Simulation summary

With SevenNet-l3i5 (machine-learned potential), we obtain for MgBi2F8 (C2/m, No. 12) a bulk modulus of 61 GPa.
With PET-MAD-S 1.6+D3(BJ) (machine-learned potential), we obtain for ordered Mg0.25Cd0.25Zn0.5Te (P-42m, No. 111) a bulk modulus of 44 GPa.
Calculations on Mn6Zn2CN (Fm-3m, No. 225) with DFT (PBEsol) yield an energy of formation of -0.17 eV/atom.
Calculations on Cd4Zn2SeS3Te2 (C2, No. 5) with DFT (r2SCAN) yield a lowest optical phonon at the zone centre (negative if imaginary) of 36.43 cm⁻¹.
Calculations on ordered Sn0.25Si0.75 (R3m, No. 160) (+1.6% biaxial strain in the (0001) plane) with GW (G0W0@HSE06) yield a theoretical band gap of 0.92 eV.
Calculations on SnSiGe5C (Cm, No. 8) with HISS yield an energy of mixing from SnSi6C and SnGe6C in the Cm structure of 14.97 meV/atom.
With hybrid DFT (HSE06), we obtain for Ag2HgSiO4 (I-42m, No. 121) an energy of formation of -1.13 eV/atom.
Calculations on ordered MgS0.25Se0.75 (Cm, No. 8) with MACE-MPA-0 (machine-learned potential) yield a volume of 26.2 Å³/atom.
With DFT (r2SCAN), we obtain for Ta5W (Cmmm, No. 65) a theoretical band gap of 0.00 eV.
Calculations on AgScGeO4 (I-4, No. 82) with DFT (PBEsol) yield a lowest optical phonon at the zone centre (negative if imaginary) of 57.95 cm⁻¹, a mean electronic relative permittivity of 3.579, a long-wavelength refractive index (mean over directions) of 1.892 and a birefringence (extraordinary less ordinary index) of -0.035.
Calculations on Zn2Al7 (P-31m, No. 162) with MS-B86bl yield a volume of 16.1 Å³/atom.
Calculations on Bi2Pd (C2/m) with PBEsol+DMFT yield a largest lasting moment of a d shell in the paramagnet of 0.019 μB, a largest instantaneous moment of a d shell of 0.690 μB and a mass enhancement of the quasiparticles of 1.008.